PBEsol gives Sr3HfFeRuO9 [P3m1] a computed band gap of 0.0 eV. PBEsol predicts that TiGeO4 [I-4m2] has a computed band gap of 2.5 eV.